Pt₂RhSc (C2/m)
functional: r²SCAN
θ_D from elastic constants: 368.1 K